formula  space group  case  theory  remark  result
AlAu2Y3  P4/mmm  neutral aluminum on the gold site, 24 atoms/cell  HSE  -  density of states N(E) averaged over approximately E_F ± 0.4 eV 0.437 states/eV per atom
Ti3CAsN  P-3m1  neutral missing carbon atom, 48 atoms/cell  BEEF-vdW  -  density of states N(E) averaged over approximately E_F ± 0.4 eV 0.451 states/eV per atom
In8N5As3  P3m1  zinc substituting for indium (site 2 of 8), 1-in-24 replacement  r²SCAN  -  density of states N(E) averaged over approximately E_F ± 0.4 eV 0.088 states/eV per atom
Cs2Cd2AsBi  P4mm  -  HSE12  -  density of states N(E) averaged over approximately E_F ± 0.4 eV 0.033 states/eV per atom
TaZr4N4  I4/m  neutral tantalum on the zirconium site, 36 atoms/cell  HSE  -  density of states N(E) averaged over approximately E_F ± 0.4 eV 0.242 states/eV per atom
Ti3Zr5N8  Cmm2  neutral missing zirconium atom (site 4 of 4), 32 atoms/cell  r²SCAN  -  density of states N(E) averaged over approximately E_F ± 0.4 eV 0.340 states/eV per atom
MoNb2TaC2  P3m1  zirconium substituting for tantalum, 1-in-4 replacement  r2SCAN+rVV10  -  density of states N(E) averaged over approximately E_F ± 0.4 eV 0.370 states/eV per atom
Hf2VS4Se2  P-3m1  -  rVV10  -  density of states N(E) averaged over approximately E_F ± 0.4 eV 0.317 states/eV per atom; spin polarisation of the electronic states near the Fermi level 64.62 %; largest on-site spin moment 1.208 μ_B
In4AuPd  P4/mmm  neutral gold on the palladium site, 24 atoms/cell  r²SCAN  -  density of states N(E) averaged over approximately E_F ± 0.4 eV 0.338 states/eV per atom
B8 AlP  -  iridium substituting for aluminum, with 6.25% iridium  SCAN+rVV10  -  density of states N(E) averaged over approximately E_F ± 0.4 eV 0.115 states/eV per atom
Ag3PdLa4  P4/mmm  gold substituting for silver (14-fold site), 1-in-12 replacement  DFT-LDA  -  density of states N(E) averaged over approximately E_F ± 0.4 eV 1.043 states/eV per atom
In6Pd  P4/mmm  -  r2SCAN+SOC  -  density of states N(E) averaged over approximately E_F ± 0.4 eV 0.429 states/eV per atom
W5Ti3  C2/m  neutral tungsten on the titanium site (next to 8 Ti and 6 W), 24 atoms/cell  HSE  -  density of states N(E) averaged over approximately E_F ± 0.4 eV 0.686 states/eV per atom
Y3Zr2N4  P-3m1  W substituting for Zr, 1 in 8  GGA-PBEsol  -  density of states N(E) averaged over approximately E_F ± 0.4 eV 0.389 states/eV per atom
B2 AlNi  Pm-3m  titanium substituting for nickel, 1-in-16 replacement  r²SCAN  -  density of states N(E) averaged over approximately E_F ± 0.4 eV 0.480 states/eV per atom; spin polarisation of the electronic states near the Fermi level -5.15 %; net μ_spin per cell 2.37 μ_B; largest on-site spin moment 1.022 μ_B
Cu2RhTi  P4/mmm  -  TASK  -  density of states N(E) averaged over approximately E_F ± 0.4 eV 0.831 states/eV per atom
Co4N  Pm-3m  silicon substituting for cobalt (12-fold site), 1-in-28 replacement  r²SCAN  -  density of states N(E) averaged over approximately E_F ± 0.4 eV 0.794 states/eV per atom; spin polarisation of the electronic states near the Fermi level -74.24 %; net μ_spin per cell 43.44 μ_B; largest on-site spin moment 2.100 μ_B
NiZrSi2  Cmcm  copper substituting for nickel, 1-in-8 replacement  GGA-PBEsol  doubtful: it relaxed to a cell whose proportions differ from the given one's by over 8%  density of states N(E) averaged over approximately E_F ± 0.4 eV 0.272 states/eV per atom
Pt9MnZr2  P4/mmm  -  r2SCAN+rVV10  -  density of states N(E) averaged over approximately E_F ± 0.4 eV 0.506 states/eV per atom; spin polarisation of the electronic states near the Fermi level 11.42 %; largest on-site spin moment 4.294 μ_B
PtIr5Sc6  Cmmm  neutral missing iridium atom (site 2 of 3), 36 atoms/cell  r2SCAN+SOC  doubtful  density of states N(E) averaged over approximately E_F ± 0.4 eV 0.363 states/eV per atom
Pt3MnSb8  R-3  neutral missing antimony atom (next to 3 Pt and 1 Sb), 24 atoms/cell  N12  not the ground state  density of states N(E) averaged over approximately E_F ± 0.4 eV 0.539 states/eV per atom; spin polarisation of the electronic states near the Fermi level -27.79 %; net μ_spin per cell 5.29 μ_B; largest on-site spin moment 2.581 μ_B
B2 PdCu  Pm-3m  -  MS1  -  density of states N(E) averaged over approximately E_F ± 0.4 eV 1.109 states/eV per atom
Ir4YCa  F-43m  neutral iridium on the yttrium site, 24 atoms/cell  DFT-LDA  -  density of states N(E) averaged over approximately E_F ± 0.4 eV 0.887 states/eV per atom
InMg3  P6_3/mmc  germanium substituting for indium, 1-in-12 replacement  rVV10  -  density of states N(E) averaged over approximately E_F ± 0.4 eV 0.437 states/eV per atom
Ni3Ti4  R-3  -  HSE12  -  density of states N(E) averaged over approximately E_F ± 0.4 eV 0.603 states/eV per atom
Sr2Cu3O5  Cmmm  Ag substituting for Cu (site 1 of 2), 1 in 12  HSE  -  density of states N(E) averaged over approximately E_F ± 0.4 eV 0.162 states/eV per atom
Al8Zr3Y  P3m1  titanium substituting for zirconium (next to 12 Al, 3 Y and 1 Zr), with 16.7% titanium  TM  -  density of states N(E) averaged over approximately E_F ± 0.4 eV 0.439 states/eV per atom
Co4WTi  P-6m2  -  GGA-PBEsol  -  density of states N(E) averaged over approximately E_F ± 0.4 eV 1.443 states/eV per atom; spin polarisation of the electronic states near the Fermi level -4.04 %; largest on-site spin moment 0.589 μ_B
Al2CuNi3  Cmmm  neutral missing nickel atom (next to 6 Al, 2 Cu and 4 Ni), 36 atoms/cell  HSE  -  density of states N(E) averaged over approximately E_F ± 0.4 eV 0.302 states/eV per atom
In4N2PAs  R3m  S substituting for N (site 2 of 2), 1 in 8  r²SCAN  -  density of states N(E) averaged over approximately E_F ± 0.4 eV 0.098 states/eV per atom
Al7Zn2Y3  R-3m  -  GGA-PBEsol  doubtful  density of states N(E) averaged over approximately E_F ± 0.4 eV 0.345 states/eV per atom
Co2FeB  Pnma  -  HSE  -  density of states N(E) averaged over approximately E_F ± 0.4 eV 0.305 states/eV per atom; spin polarisation of the electronic states near the Fermi level -31.03 %; largest on-site spin moment 3.110 μ_B